DFT results

Ga4HfTi5 (space group P4/m) was studied in PET-OMat-S (machine-learned potential), where its volume equals 17.0 Å³/atom.